## BaMgZn2Ga2 in P-3m1
r²SCAN results
electronic density of states near the Fermi level (within about 0.4 eV): 0.410 states/eV per atom

## Ta2Nb4MoC7 in R-3m, tin-for-tantalum substitution (Sn_Ta), 16.7% Sn doping
r²SCAN results
electronic density of states near the Fermi level (within about 0.4 eV): 0.352 states/eV per atom

## Rb2LiTiCl6 in P-3m1
r²SCAN results
hole effective mass (harmonic mean over directions): 3.482 m0
largest single-site spin moment (m_max): 0.860 μB

## Ca2ScSbO6 in P21/c, (0 1 0) surface plane, 11.3 Å thick film
r²SCAN+D3(BJ)-ATM results
surface energy per unit area: 1.69 J m-2